Crystal & Case & Method & Remark & Result \\
\hline
interstitial H close to the interface of Al$_{2}$O$_{3}$ on the As-terminated (001) surface of GaAs & 2.4 Å into the GaAs from interface 2, the lower As-terminated (001) face of GaAs against Al2O3, bonded to 1 As at charge +1, bonded to 1 Ga at charge -1 & HSE06 & one site in one model; one charge is only metastable; its depth differs with its charge; this method missed its lab check & transition level above valence band of GaAs (+1/0) 2.14 eV; transition level below conduction band of GaAs (+1/0) -0.89 eV; transition level above valence band of amorphous Al2O3 (+1/0) 5.80 eV; transition level below conduction band of amorphous Al2O3 (+1/0) -0.36 eV \\
V_As near the HfO$_{2}$/GaAs(110) interface & d = 5.0 Å from interface 1 on the GaAs side, upper GaAs (110) face contacting HfO$_{2}$, 4×Ga coordination & TASK & one site in one model; a metastable level in HSE06; the same calculation in HSE06 missed its lab check & transition level above valence band of GaAs (+1/0) 0.66 eV; transition level above valence band of GaAs (0/-1) 0.66 eV \\